DFT results

[DFT-r2SCAN] La2PtPd2 (Immm): volume = 23.0 Å³ per atom
[DFT-r2SCAN] arsenopyrite-type FeAsSe: volume = 15.7 Å³ per atom
[DFT-r2SCAN] HfTi₃Mo₄N₄ (hafnium titanium molybdenum nitride) (#107): volume = 12.2 Å³ per atom
[MEAM (force field)] Co4Cu (R-3m): volume = 11.3 Å³ per atom